DFT results

With DFT (r2SCAN), we obtain for Rb2O2 (rubidium peroxide) in Immm a self-trapping energy of the hole polaron of 0.68 eV and a self-trapped hole level depth of 1.69 eV.
With r²SCAN+rVV10, we obtain for BaCsP7 in P2_1/m a V/N of 30 Å³/atom.
With DFT (r2SCAN), we obtain for TcO2 (technetium dioxide) in P4_2/mnm a shear modulus of 69 GPa and a Young's modulus E of 190 GPa.
With DFT-PBE, we obtain for Ag grown at 2 ML/s on Ag(100) held at 330 K an intralayer diffusion barrier of 0.434 eV and an activation energy for step descent of 0.500 eV.
With r²SCAN+rVV10, we obtain for Ni4La3I in P-6m2 a mass per unit volume of 7.00 g cm⁻³, an energy relative to the most stable decomposition products of 16 meV atom⁻¹, a cohesion energy of 4.79 eV/atom and an electronic DOS g(EF) of 1.13 per eV per atom.
Calculations on phosphorus-doped ZnTe with a dopant concentration of 10^17 cm⁻³, grown at 700 °C and anion share 0.1 with VASP (PBEsol) yield a log₁₀ of the hole density in cm⁻³ of 17.38, an acceptor level measured from the valence-band edge of 0.0447 eV, a log₁₀ of the concentration of compensating charges in cm⁻³ of 12.12 and a chemical potential excess over saturation of -1.06 eV.
With DFT (r2SCAN), we obtain for CoTiGe in P-62m a calculated band-gap energy of 0.0 eV.
With DFT (r2SCAN), we obtain for Zn26TlS26F in P1 a magnetization M of 0.0 Bohr magnetons per atom.